Computed values

RbCdAs in P4/nmm was studied in DD-RSH-CAM with spin-orbit coupling, where its calculated band gap equals 0.86 eV.
Within DFT-PBEsol, Pt2AlGe(001) surface in P21/c is found to have a surface energy of 1.56 J/m2.